With r²SCAN, we obtain for orthorhombic Yb2NiCdSn2 (space group Pmc2_1) a mass density of 9.16 g/cm³, an energy relative to competing phases of 47 meV atom⁻¹, an energy of cohesion of 3.25 eV/atom and a total density of states (TDOS) at E_F of 0.83 per eV per atom. Calculations on trigonal Cu2Mg8S9 (space group P-31m) with r²SCAN+rVV10 yield a mass density of 3.11 g/cm³, an energy relative to competing phases of 52 meV atom⁻¹ and an energy of cohesion of 4.07 eV/atom. Calculations on tetragonal Pt2CoGa (space group I4/mmm) with OFR2 yield a mass density of 15.68 g/cm³ and a total density of states (TDOS) at E_F of 0.25 per eV per atom. Calculations on tetragonal Ni2CuZn2Ga (space group P4/mmm) with r²SCAN yield a mass density of 8.81 g/cm³, an energy relative to competing phases of 15 meV atom⁻¹, an energy of cohesion of 3.41 eV/atom and a total density of states (TDOS) at E_F of 0.39 per eV per atom.